bare Mo(110), surface Mo atom (bonded to H and 10 Mo; level with the adsorbate-free surface's top heavy atom; one of 2 alike) beside the adsorbed product of the step Me* → CH2* + H* (earlier: Me is adsorbed alone), coverage 0.89 per nm² / r2SCAN+rVV10 (remark: the product may have lower forms) / Mo–H bond length 1.92 Å / minimum Mo–Mo bond length 2.65 Å / maximum Mo–Mo bond length 3.15 Å